Calculated properties

Formula & Symmetry & Case & Functional & Remark & Result \\
\hline
ordered AgCa$_{0.5}$Sr$_{0.5}$Cl$_{3}$ & No. 146 & - & DFT (r2SCAN) & - & atomic volume 26.9 A^3/atom \\
CaBi$_{2}$SnO$_{6}$ & No. 146 & - & hybrid DFT (HSE06) & - & calculated minimum direct band gap 4.266 eV \\
BeO$_{2}$ & No. 205 & +2% (001) biaxial strain & r2SCAN+D3(BJ)-ATM & - & min. optical phonon freq. at Γ (imag. as negative) 241.0 1/cm; direction-averaged optical dielectric constant 3.514; mean long-wavelength refractive index 1.875 \\
ordered Ta$_{1.5}$Nb$_{2.5}$Au & No. 38 & under 8 GPa pressure & DFT (PBEsol) & without LO-TO splitting & highest-frequency Γ mode without LO–TO splitting 236 1/cm \\
LaAuGa$_{2}$ & No. 166 & +3% (0001) biaxial strain & WC & - & calculated E$_{gap}$ 0.00 eV \\
MnIrRhSn & No. 47 & - & MACE-MPA-0 (machine-learned potential) & not the ground state & G$_{VRH}$ 62.23 GPa; Hill-averaged Young's modulus 168.7 GPa; polycrystalline Poisson's ratio ν (Hill average) 0.356; aggregate compressional wave velocity V$_{P}$ 4.724 km/s; v$_{t}$ (polycrystal) 2.236 km/s; θ$_{D}$ from elastic constants 299.6 K \\
InSnBi & No. 216 & - & DFT (LDA) & - & atomic volume 32.1 A^3/atom \\
CaAgP & P63/mmc & - & MACE-MPA-0 (machine-learned potential) & - & min. optical phonon freq. at Γ (imag. as negative) 49.05 1/cm \\